## the gas-phase ligand exchange Mo((CH3)3CN)2(N(CH3)2)2 + AlH3 → MoH((CH3)3CN)2(N(CH3)2) + AlH2(N(CH3)2)
ωB97M-V//ωB97X-D3(BJ) (ωB97X-V for some structures) results
remark: not checked against measurements
singlet TS enthalpy at 298 K with respect to the isolated reactants (step 2 of 2): -116.0 kJ/mol

## MoBr₄ + SiF₂ → Mo(SiBrF₂)Br₃ (insertion, gas phase)
ωB97M-V//ωB97X-D3(BJ) results
remark: this method missed its lab check on activation energies; a lower saddle may exist
enthalpy of the activated complex at 298 K relative to the separated-reactant asymptote (triplet route, elementary step 2 of 2): -61.4 kJ/mol

## the gas-phase protolysis Sc(acac)3 + HI → Sc(acac)2I + Hacac, Hacac: acetylacetone (enol), acac: acetylacetonate
PBE0-D3(BJ)//ωB97X-D3(BJ) results
remark: the same calculation in ωB97M-V missed its lab check on activation energies
singlet TS enthalpy at 298 K with respect to the isolated reactants (step 1 of 2): -32.9 kJ/mol

## the gas-phase insertion MoHCp(CO)3 + SiH2 → Mo(SiH3)Cp(CO)3
ωB97M-V//ωB97X-D3(BJ) results
remark: this method missed its lab check on activation energies; a lower saddle may exist; one step's saddle wasn't found in DFT
singlet TS enthalpy at 298 K with respect to the isolated reactants (step 2 of 2): -57.1 kJ/mol

## gas-phase protolysis Pt(CH3)2CpCl + HCl → Pt(CH3)CpCl2 + CH4
r2SCAN-D4//ωB97X-D3(BJ) results
remark: the same calculation in ωB97M-V missed its lab check on activation energies
singlet TS enthalpy at 298 K with respect to the isolated reactants (step 1 of 2): 115.5 kJ/mol

## B(CH₂CH₃)₂(CH₃) + Zn(C₂H₅)₂ → B(CH₂CH₃)₃ + Zn(C₂H₅)(CH₃) (gas-phase ligand exchange)
r2SCAN-D4//ωB97X-D3(BJ) results
remark: not checked against measurements
singlet TS enthalpy at 298 K with respect to the isolated reactants (step 2 of 2): 0.4 kJ/mol

## gas-phase reaction Mo(N(CH3)2)4 + Si(NH2)4 → Mo(N(CH3)2)3(NH2) + Si(NH2)3(N(CH3)2), second reactant: a molecular model of an amino group; surface modeled: silicon nitride
PBE0-D3(BJ)//ωB97X-D3(BJ) results
remark: not checked against measurements; DFT didn't confirm the whole path
singlet TS enthalpy at 298 K with respect to the isolated reactants (step 1 of 2): 27.3 kJ/mol

## gas-phase protolysis Ni(Me-amd)2 + HI → Ni(Me-amd)I + HMe-amd, HMe-amd: N,N'-dimethylacetamidine, Me-amd: N,N'-dimethylacetamidinate
r2SCAN-D4//ωB97X-D3(BJ) results
remark: the same calculation in ωB97M-V missed its lab check on activation energies; spin-contaminated
singlet TS enthalpy at 298 K with respect to the isolated reactants (step 2 of 2): -77.9 kJ/mol

## gas-phase ligand exchange PtH2(CH3)Cp + AlH3 → PtH3Cp + AlH2(CH3)
PBE0-D3(BJ)//ωB97X-D3(BJ) results
remark: not checked against measurements; one step's saddle wasn't found in DFT
singlet TS enthalpy at 298 K with respect to the isolated reactants (step 1 of 2): 18.7 kJ/mol

## the gas-phase silylation Ni(Me-amd)2 + Si2H6 → Ni(Me-amd)(SiH3) + SiH3N(C(CH3)(NCH3))(CH3), Me-amd: N,N'-dimethylacetamidinate
r2SCAN-D4//ωB97X-D3(BJ) results
remark: not checked against measurements; spin-contaminated; a far lower saddle may exist
singlet TS enthalpy at 298 K with respect to the isolated reactants (step 2 of 2): -21.2 kJ/mol

## gas-phase ligand exchange Ta((CH3)3CN)(N(CH3)2)3 + SiH2Cl2 → Ta((CH3)3CN)(N(CH3)2)2Cl + SiH2ClN(CH3)2
ωB97M-V//ωB97X-D3(BJ) results
remark: not checked against measurements
singlet TS enthalpy at 298 K with respect to the isolated reactants (step 1 of 2): -20.9 kJ/mol

## gas-phase reaction Ru(C2H5)Cp(CO)2 + Si(OH)(OSiH3)3 → Ru(OSi(OSiH3)3)Cp(CO)2 + C2H6, second reactant: a molecular model of a lone silanol; surface modeled: silica
ωB97M-V//ωB97X-D3(BJ) results
remark: not checked against measurements; a lower saddle may exist
singlet TS enthalpy at 298 K with respect to the isolated reactants (step 2 of 2): 113.5 kJ/mol

## gas-phase silylation Rh(EtCp)(cod) + SiH4 → Rh(SiH3)(cod) + EtCpH, EtCpH: 1-ethylcyclopentadiene, cod: 1,5-cyclooctadiene
ωB97M-V//ωB97X-D3(BJ) results
remark: not checked against measurements; part of the path wasn't followed, so the barrier may be higher; a lower saddle may exist
singlet TS enthalpy at 298 K with respect to the isolated reactants (step 1 of 2): 127.0 kJ/mol

## HfI₄ + TiCl₄ → HfClI₃ + TiCl₃I (gas-phase ligand exchange)
PW6B95-D3(BJ)//ωB97X-D3(BJ) results
remark: not checked against measurements; a lower saddle may exist
singlet TS enthalpy at 298 K with respect to the isolated reactants (step 2 of 2): -15.4 kJ/mol